Compound, Case, Method, Remark, Log10 of the rate constant in s⁻¹ (200 °C), Log10 of the rate constant in s⁻¹ (300 °C), Log10 of the rate constant in s⁻¹ (400 °C)
S migration (inward) at Mo3Si(110) (Si termination), "1.5 S atoms/nm², from its most stable site up to 2.15 Å deep to that 2.15 to 4.3 Å deep", r²SCAN+rVV10 + harmonic transition-state theory on rescaled rev-vdW-DF2 geometries and vibrations, "not checked against measurements; a host atom moved far off its site; metastable, as a structure with a displaced host atom lies lower", -15.9, -11.0, -7.5